When Ni4PdS8(001) in F-43m (14.2 Å film) is calculated with WC (remark: doubtful: it includes the strain energy of another functional's geometry), the surface formation energy is 0.50 J/m^2. We ran DFT (LDA) on ordered Zr2Ge0.5Si0.5(101) in P4/mcc (8.3 Å film) (remark: doubtful: it includes the strain energy of another functional's geometry) and found that its surface formation energy is 2.22 J/m^2. We ran HSE12s on Ga5La4Y(101) in P4/mmm (10.8 Å film) (remark: doubtful: it includes the strain energy of another functional's geometry) and found that its surface formation energy is 1.19 J/m^2. We ran DFT-HSE06 on Fe3SiW2(10-10) in P6_3/mmc (12.2 Å film) (remark: doubtful: it includes the strain energy of another functional's geometry) and found that its surface formation energy is 3.16 J/m^2. We ran r2SCAN+SOC on C3Ti2W2(001) in C2/m (15.4 Å film) (remark: doubtful: it includes the strain energy of another functional's geometry) and found that its surface formation energy is 2.74 J/m^2. We ran DFT-PBEsol on ordered AlP0.2As0.2Sb0.6(11-20) in R3m (8.4 Å film) and found that its surface formation energy is 0.61 J/m^2. When Al4Ir3Pt(110) in P4/mmm (8.2 Å film) is calculated with DFT-PBEsol, the surface formation energy is 2.25 J/m^2. We ran HISS on the (010) surface of MgHgS2 in Cm (7.6 Å film) (remark: doubtful: it includes the strain energy of another functional's geometry) and found that its surface formation energy is 0.34 J/m^2. When Co2GeZn(110) in P4/mmm (4.0 Å film) is calculated with optB86b-vdW (remark: doubtful: it includes the strain energy of another functional's geometry), the surface formation energy is 1.64 J/m^2. We ran DFT-PBEsol on the (110) surface of CrNi4 in I4/m (7.8 Å film) and found that its surface formation energy is 3.02 J/m^2. When IrSrTi(100) in P4/nmm (6.4 Å film) is calculated with DFT-PBEsol, the surface formation energy is 1.29 J/m^2. We ran DFT-HSE06 on BiTaTi2(110) in P4/mmm (7.4 Å film) (remark: doubtful: it includes the strain energy of another functional's geometry) and found that its surface formation energy is 1.40 J/m^2.